We ran r²SCAN+rVV10 on orthorhombic BaSr<sub>4</sub>S<sub>5</sub> [Immm] and found that its shear modulus is 33.5 GPa, its modulus of elasticity is 82.8 GPa, its Poisson ratio (ν) is 0.24, its crystal density is 3.80 g/cm³, its modulus of hydrostatic compression is 52.4 GPa and its A<sub>U</sub> is 0.65.
We ran r2SCAN meta-GGA on cubic cobalt distannide (CoSn<sub>2</sub>) [Fm-3m] and found that its cobalt 3d density of states at the Fermi energy per eV per cobalt atom is 0.86, its tin 5s density of states at the Fermi energy per eV per tin atom is 0.076 and its tin 5p density of states at the Fermi energy per eV per tin atom is 0.29.
When tetragonal ScZr<sub>9</sub>In<sub>2</sub> [P4/mmm] is calculated with r2SCAN meta-GGA, the colour parameter L* is 80, the color coordinate a* is 4, the CIELAB b* is 3 and the C* value in CIELAB color space is 5.
We ran r²SCAN+rVV10 shifted to the HSE06 gap on triclinic S<sub>4</sub>I<sub>2</sub>O<sub>15</sub> [P1] and found that its index of refraction at 589 nm along a principal axis tilted 47° from a is 1.69, its refractive index n at 15° from [010] (λ = 589 nm) is 1.95 and its 589 nm refractive index for polarization 37° off the c-axis is 1.99.
When tetragonal Rb<sub>2</sub>K<sub>2</sub>OAt<sub>2</sub> [I4/mmm] is calculated with r²SCAN+rVV10, the Rb 4p orbital occupancy per atom is 6.0, the Rb 4p-band center vs. VBM (occupied states) is -11.68 eV, the K 3p orbital occupancy per atom is 6.0, the K 3p-band center vs. VBM (occupied states) is -13.92 eV, the O 2p orbital occupancy per atom is 5.4 and the O 2p-band center vs. VBM (occupied states) is -0.33 eV.
We ran r2SCAN meta-GGA on tetragonal Mg<sub>2</sub>IrAu [P4/mmm] and found that its electronic DOS at the Fermi energy is 0.21 per eV per atom.
When orthorhombic FeGe<sub>2</sub>O<sub>4</sub> [Imma] is calculated with r²SCAN+U, the Pugh ratio (K/G) is 2.72, the P-wave velocity V<sub>P</sub> is 6.25 km/s, the v<sub>t</sub> is 3.11 km/s, the v<sub>m</sub> is 3.49 km/s, the T<sub>D</sub> is 455 K and the glass limit of κ<sub>lat</sub> is 1.3 W/(m K).
We ran r2SCAN meta-GGA on MoPt3 [Pmmn] and found that its reflectance at 450 nm is 65 %, its reflectance at 550 nm is 66 %, its reflectance at 633 nm is 65 % and its reflectance at 650 nm is 65 %.
We ran r²SCAN+U+rVV10 on monoclinic KYCuBr<sub>6</sub> [C2] and found that its volume is 32 Å3/atom.
When rhombohedral Mg<sub>2</sub>Cu<sub>3</sub>Al<sub>2</sub> [R-3m] is calculated with r2SCAN meta-GGA, the reflectance at 450 nm is 62 %, the reflectance at 550 nm is 50 %, the reflectance at 633 nm is 38 % and the reflectance at 650 nm is 39 %.
We ran r2SCAN meta-GGA on tetragonal Sr<sub>2</sub>NiPt<sub>4</sub>Ga<sub>3</sub> [P-4m2] and found that its volume is 19 Å3/atom.
When monoclinic Tl<sub>3</sub>BSe<sub>2</sub>S [P2<sub>1</sub>/m] is calculated with r²SCAN+rVV10, the principal EFG component V<sub>zz</sub> at the S site is -6.15 ×10²¹ V/m², the sulfur electric field gradient (EFG) asymmetry parameter is 0.61, the S quadrupolar coupling constant C<sub>Q</sub> (absolute value) is 10.3 MHz and the highest NQR transition frequency for S is 5.47 MHz.